First-principles data

| formula | symmetry | system | theory | remark | result |
|---|---|---|---|---|---|
| hexagonal InHf4C2Sb | P-6m2, no. 187 | (11-20) surface, 8.3 Å film | HLE17 | doubtful | density of states within about 0.2 eV of the Fermi level 0.529 states/eV per atom |
| Zn3Al2Sn3N8 | P-4 | neutral Al vacancy (site 2 of 2), 32-atom cell, from the pure elements | DFT-HSE06 | doubtful: it includes the strain energy of another functional's geometry | defect formation energy 8.81 eV |
| orthorhombic Pd3CuIr4 | C222, no. 21 | - | PET-OMat-S (machine-learned potential) | - | bulk modulus 255 GPa |
| rhombohedral HgGeO3 | R-3c, no. 167 | - | DFT-HSE06 | - | calculated band gap 1.71 eV |
| Mg4YPt2 | P42/mnm | (001) surface, 11.1 Å film | DFT-PBEsol | - | work function 3.90 eV |
| trigonal Al2AgCo | P-3m1, no. 164 | - | DFT-PBEsol | - | lowest optical phonon at the zone centre (negative if imaginary) 81.37 cm⁻¹ |
| tetragonal NiPdPtMo | P4mm, no. 99 | (110) surface, 3.8 Å film | HISS+SOC | - | calculated band gap 0.00 eV |
| BaSrCa2Zn2N4 | Amm2 | - | SevenNet-0 (machine-learned potential) | - | volume 19.1 Å³/atom |
| Zr2NiZn3 | P63/mmc | W substituting for Zr, 1 in 12 | DFT-HSE06 | - | substitution energy 1.65 eV |
| monoclinic Al2Ga3P4Sb | Cm, no. 8 | (010) surface, 3.9 Å film | DFT-HSE06 | - | mean distance to the nearest neighbour 2.321 Å; distance between the film's outermost nuclei 3.328 Å; shortest distance between two atoms 2.284 Å |
| Y3AuZn2 | P-3m1 | Ag substituting for Au, 1 in 6 | DFT-HSE06 | - | substitution energy 1.12 eV |
| tetragonal Cu8CaAs4 | I4/m, no. 87 | neutral As_Cu defect (9-fold site), 26-atom cell | DFT-PBEsol | doubtful: it relaxed to a cell whose proportions differ from the given one's by over 8% | density of states within about 0.4 eV of the Fermi level 0.288 states/eV per atom |